Simulation summary

DFT (PBE) predicts that B1 titanium carbide has an electronic DOS in a window of about ±0.2 eV centered on the Fermi energy of 0.151 states/eV per atom, a Fermi velocity averaged over the Fermi surface of 5.641 10⁵ m/s, a shear modulus (VRH average) of 178.4 GPa, an aggregate Young's modulus Y (VRH) of 433.3 GPa, an elastic constant C11 of 516.4 GPa and an elastic constant C12 of 121.3 GPa. In experiments on it, the shear modulus is 187 GPa (single-crystal shear modulus on the glide plane), the Young's modulus is 462 GPa (5% porosity), the C11 is 524.5 GPa (single crystal, 298 K) and the C12 is 113 GPa (cubic, single crystal, 298 K).

r2SCAN+rVV10 predicts that CuZnN (space group F-43m) has an electronic DOS in a window of about ±0.2 eV centered on the Fermi energy of 0.121 states/eV per atom.

DFT-LDA gives rock salt tantalum carbide (at 16 GPa) an electronic DOS in a window of about ±0.2 eV centered on the Fermi energy of 0.295 states/eV per atom and a Fermi velocity averaged over the Fermi surface of 9.957 10⁵ m/s.

DFT (PBEsol) predicts that ordered Nb0.5Ta0.5W (space group Cmm2) has an electronic DOS in a window of about ±0.2 eV centered on the Fermi energy of 0.656 states/eV per atom, a Fermi velocity averaged over the Fermi surface of 5.931 10⁵ m/s, a shear modulus (VRH average) of 93.65 GPa, an aggregate Young's modulus Y (VRH) of 250.1 GPa, a direction-averaged ω_p of 7.108 eV and an orientation-averaged ρλ product of 7.456 10⁻¹⁶ Ω m².

DFT (r2SCAN) predicts that NbVCN (space group P3m1) has an electronic DOS in a window of about ±0.2 eV centered on the Fermi energy of 0.629 states/eV per atom and a Fermi velocity averaged over the Fermi surface of 2.890 10⁵ m/s.

revPBE predicts that C15 CaPt2 has an electronic DOS in a window of about ±0.2 eV centered on the Fermi energy of 0.698 states/eV per atom.

PW91 gives Ti2CSn MAX phase (space group P63/mmc) (+2% uniaxial strain along [0001]) an electronic DOS in a window of about ±0.2 eV centered on the Fermi energy of 0.484 states/eV per atom.

DFT (PBE) gives Pt (platinum) (at 5 GPa) an electronic DOS in a window of about ±0.2 eV centered on the Fermi energy of 1.736 states/eV per atom and a Fermi velocity averaged over the Fermi surface of 4.406 10⁵ m/s.

DFT (r2SCAN) predicts that ScNi2Sn (space group Fm-3m) (on the lattice of ScPd2Sn) has an electronic DOS in a window of about ±0.2 eV centered on the Fermi energy of 0.689 states/eV per atom, a Fermi velocity averaged over the Fermi surface of 3.792 10⁵ m/s and a largest local spin magnetic moment μ_spin of 0.000 μ_B.

LAK gives ScAuGa (space group P63mc) an electronic DOS in a window of about ±0.2 eV centered on the Fermi energy of 0.479 states/eV per atom.

DFT (r2SCAN) predicts that ScAs (scandium arsenide) (space group Fm-3m) (on the lattice of ScP) has an electronic DOS in a window of about ±0.2 eV centered on the Fermi energy of 0.111 states/eV per atom, a direction-averaged ω_p of 3.098 eV and an orientation-averaged ρλ product of 40.98 10⁻¹⁶ Ω m².

DFT (r2SCAN) predicts that NbRh3 (space group Pm-3m) has an electronic DOS in a window of about ±0.2 eV centered on the Fermi energy of 0.517 states/eV per atom and a Fermi velocity averaged over the Fermi surface of 5.657 10⁵ m/s.

DFT (PBE) gives IrPtNiAl3 (space group P4mm) an electronic DOS in a window of about ±0.2 eV centered on the Fermi energy of 0.313 states/eV per atom.

WC+SOC gives TiTa2Ru3 (space group P4/mmm) an electronic DOS in a window of about ±0.2 eV centered on the Fermi energy of 0.906 states/eV per atom.

r2SCAN+rVV10 predicts that ZrHf2C3 (space group P-3m1) (on the lattice of ZrTa2C3) has an electronic DOS in a window of about ±0.2 eV centered on the Fermi energy of 0.122 states/eV per atom.

DFT (r2SCAN) predicts that TiRhCoAl (space group P4mm) has an electronic DOS in a window of about ±0.2 eV centered on the Fermi energy of 0.598 states/eV per atom and a Fermi velocity averaged over the Fermi surface of 2.858 10⁵ m/s.